Within PBEsol on HSE06 geometries, a nearest-neighbor Mn_Ga–V_N pair in hexagonal gallium nitride (charge +1, spin 2, about Cs symmetry, nucleus: Ga with 4 N at 1.94 to 1.96 Å, 3.13 Å from the atom with the most spin, mean of 2 alike) is found to have a ⁶⁹Ga nuclear quadrupole coupling eQV_zz/h of 7.33 MHz and a N↑ − N↓ in the atom's Voronoi cell of 0.014 electrons.